DFT results

CsUZrTe5 (space group Pmma), +1.5% shear strain between [001] and [010] by PBEsol+SOC => electronic DOS in a window of about ±0.4 eV centered on the Fermi energy 0.832 states/eV per atom, largest local magnetic moment (spin contribution) 1.439 Bohr magnetons, largest orbital moment magnitude on any atom 2.140 Bohr magnetons
tetragonal W-Mn-Pt-Ni compound W2MnPtNi2 (space group P4mm), (100) in-plane biaxial strain of +1.6%, no out-of-plane cell relaxation by r2SCAN => electronic DOS in a window of about ±0.4 eV centered on the Fermi energy 0.780 states/eV per atom, largest local magnetic moment (spin contribution) 3.528 Bohr magnetons
tetragonal HgPb3S2SeTe (space group I4mm) by revTPSS => electronic DOS in a window of about ±0.4 eV centered on the Fermi energy 0.201 states/eV per atom
HgCd6S3Se4 (space group R3m) by SOGGA (remark: doubtful) => electronic DOS in a window of about ±0.4 eV centered on the Fermi energy 0.323 states/eV per atom
tetragonal Hf-Mn-Al compound HfMn2Al5 (space group I4/mmm) by LDA => electronic DOS in a window of about ±0.4 eV centered on the Fermi energy 0.465 states/eV per atom, largest local magnetic moment (spin contribution) 2.038 Bohr magnetons
rhombohedral Ge5Si8C (space group R3m), (0001) in-plane biaxial strain of -2% by vdW-DF => electronic DOS in a window of about ±0.4 eV centered on the Fermi energy 0.061 states/eV per atom, ΔE vs. the undeformed cell 9.488 meV/atom, mean biaxial stress (tension positive) -3.736 GPa
Fe2CoMn3 (space group P2/m), -1.5% biaxial strain in the (010) plane by HSE06 => electronic DOS in a window of about ±0.4 eV centered on the Fermi energy 0.313 states/eV per atom, largest local magnetic moment (spin contribution) 3.448 Bohr magnetons
AlIn (space group Fdd2) by PBEsol => electronic DOS in a window of about ±0.4 eV centered on the Fermi energy 0.459 states/eV per atom, energy per atom referenced to the Pmma atomic arrangement -11.89 meV/atom
hexagonal Ba-Mg-Ag compound BaMg6Ag4 (space group P-6m2), shear strain of +4.5% between the [11-20] and [0001] directions by mBEEF => electronic DOS in a window of about ±0.4 eV centered on the Fermi energy 0.515 states/eV per atom
AuGe4 (space group P3121), on the lattice of IrGe4 by r2SCAN => electronic DOS in a window of about ±0.4 eV centered on the Fermi energy 0.376 states/eV per atom
orthorhombic molybdenum hemicarbide, (100) in-plane biaxial strain of +1.5%, no out-of-plane cell relaxation by HISS => electronic DOS in a window of about ±0.4 eV centered on the Fermi energy 0.401 states/eV per atom, ΔE vs. the undeformed cell 12.72 meV/atom, mean biaxial stress (tension positive) 10.91 GPa
tetragonal Li-Mg-Cr-Pd compound Li3MgCr2Pd18 (space group I4mm) by PBEsol (remark: not the ground state) => electronic DOS in a window of about ±0.4 eV centered on the Fermi energy 1.033 states/eV per atom, spin polarization ratio near the Fermi energy 20.82 %, largest local magnetic moment (spin contribution) 2.790 Bohr magnetons